{"formula": "RbCl2", "sg": "I4/mmm, no. 139", "case": "(1 0 0) surface plane, 9.0 Å slab", "xc": "LDA", "remark": "doubtful: it includes the strain energy of another functional's geometry", "surface energy per unit area [J m-2]": 0.2}
{"formula": "Y4Ni6TlInGe8", "sg": "I-42m, no. 121", "xc": "PET-OMat-S (machine-learned potential)", "speed of sound (shear waves, polycrystal) [km/s]": 1.929, "θD from the mean sound velocity [K]": 248.9}
{"formula": "HfTaTi2Se8", "sg": "C2/m", "xc": "SOGGA", "DOS within ~0.4 eV of EF [states/eV per atom]": 0.439}
{"formula": "Sn2Si5GeC2", "sg": "Cm", "xc": "BLYP", "remark": "doubtful: it includes the strain energy of another functional's geometry", "formation energy referenced to the Cm phases of SnSi3C and SnGe3C [meV per atom]": -33.53}
{"formula": "TiMo5Al2", "sg": "P-4m2, no. 115", "case": "Si_Al center, sublattice concentration 1/8", "xc": "HSEsol", "DOS within ~0.4 eV of EF [states/eV per atom]": 0.394}
{"formula": "chalcopyrite MgSiP2", "sg": "I-42d", "case": "Ir substituting for Mg, 1 in 10", "xc": "HSE06", "remark": "doubtful: it includes the strain energy of another functional's geometry", "ΔE_sub [eV]": 2.0}
{"formula": "SrCaHgP2", "sg": "Cmc21, no. 36", "case": "Hg_Ca⁰ center, 30-atom host supercell, chemical potentials taken from the elemental phases", "xc": "MACE-MPA-0 (machine-learned potential)", "E_form [eV]": 3.1}
{"formula": "CaPtPdIn", "sg": "F-43m, no. 216", "case": "(1 1 0) surface plane, 4.7 Å slab", "xc": "rev-vdW-DF2", "remark": "doubtful: it includes the strain energy of another functional's geometry", "surface energy per unit area [J m-2]": 0.8}
{"formula": "InGa5P5As", "sg": "Cm", "case": "Se substituting for P (site 5 of 5), 1 in 15", "xc": "PBEsol", "ΔE_sub [eV]": 0.4}
{"formula": "Ti2TaGe", "sg": "P4/mmm, no. 123", "case": "(1 1 0) surface plane, 9.4 Å slab", "xc": "PBEsol", "DOS within ~0.2 eV of EF [states/eV per atom]": 0.954}
{"formula": "Ca3AuAl3Ge2", "sg": "P31m, no. 157", "case": "Al_Ca⁰ center, 27-atom host supercell, chemical potentials taken from the elemental phases", "xc": "r²SCAN+SOC", "remark": "doubtful: it includes the strain energy of another functional's geometry", "E_form [eV]": 2.4}
{"formula": "CaPdIn5", "sg": "P4/mmm, no. 123", "case": "v_Ca⁰ center, 28 atoms per supercell", "xc": "PBEsol", "remark": "doubtful", "DOS within ~0.4 eV of EF [states/eV per atom]": 0.369}